Simulation summary

PBE predicts that a neutral Sc vacancy (V_Sc) in ScTaO4 (C2/c, #15) (relative to the pure elements, supercell of 24 atoms) has a formation enthalpy of 13.58 eV. RPBE predicts that a (110)-oriented RbAu surface (Pm-3m, #221) (film thickness 14.8 Å) has a conduction band minimum below the vacuum level of 2.60 eV. PBEsol gives a (001)-oriented Mg2ZnO3 surface (I4/mmm, #139) (film thickness 6.3 Å) a γ_surf of 0.96 J/m^2. revPBE predicts that Mg6SeSTe4 (C2/m, #12) has a calculated band gap Eg of 0.50 eV. LDA gives a (0001)-oriented WRh3 surface (P6_3/mmc, #194) (film thickness 10.8 Å) (remark: doubtful: it includes the strain energy of another functional's geometry) a γ_surf of 2.97 J/m^2. r2SCAN+D3(BJ) gives an atomically thin sheet of SbBr3 (R-3, #148) (4L) an average nearest-neighbor distance of 2.615 angstrom, a thickness t measured between outermost atomic centres of 22.42 angstrom and a mean layer spacing of 6.381 angstrom. PBEsol predicts that a (100)-oriented CoPd surface (Pmmn, #59) (film thickness 6.6 Å) has an average nearest-neighbor distance of 2.426 angstrom, a separation of the film's two opposite outermost atomic planes of 5.308 angstrom and a shortest interatomic contact of 2.362 angstrom. PET-OMat-S (machine-learned potential) gives P incorporated on the S sublattice (P_S) in Pb2SSe (R-3m, #166) (sublattice concentration 1/7) a substitution energy E_sub of 1.54 eV. PBE predicts that Ni incorporated on the Ag sublattice (Ni_Ag) in AgIn3 (P6_3/mmc, #194) (sublattice concentration 1/6) (remark: doubtful: it includes the strain energy of another functional's geometry) has a substitution energy E_sub of 0.23 eV. HSE06@PBE gives In4GaP5 (Imm2, #44) a calculated smallest valence-to-conduction band gap at the same k-point of 1.522 eV. Experimentally, Ga0.2In0.8P (alloy, F-43m) has a band gap of 1.54 eV (single crystal, 300 K, direct, absorption). LAK gives a sheet of WMoS2Te2 (Cm) (1 layer) (remark: doubtful) an IP of 4.41 eV. PBEsol+D3(BJ) predicts that Se substituting for P (next to 2 P) in HgP4 (P21/c) (1 in 24) (remark: doubtful: it includes the strain energy of another functional's geometry) has a substitution energy E_sub of 0.52 eV. Stillinger-Weber (force field) predicts that ZnHg4S5 (F222, #22) has an average volume per atom of 24.0 Å³ per atom. PBE0 gives Sc incorporated on the In sublattice (Sc_In) in InGaAl2N4 (R3m, #160) (sublattice concentration 1/4) a calculated maximum gap around the Fermi energy of 3.421 eV and a calculated electronic gap between occupied and empty levels of 3.421 eV. PBEsol gives a neutral S vacancy (V_S) in BeCdSeS (Pmm2, #25) (relative to the pure elements, supercell of 32 atoms) a formation enthalpy of 2.59 eV. rigid-ion Morse (force field) predicts that a (11-20)-oriented ScAlO3 surface (R-3, #148) (film thickness 5.0 Å) has a γ_surf of 2.09 J/m^2.